DFT results

At the DFT (r2SCAN) level, substitutional P on Mo sites at the (112)[11̄0] symmetric tilt grain boundary of C11b-MoSi₂ (solute at the Mo site with the most free volume, 1 atom per 0.82 nm²) (remark: not checked against measurements; the solute relaxes over 1 Å off that site) shows a segregation energy from a substitutional site in bulk MoSi2 (negative if bound) of -2.63 eV.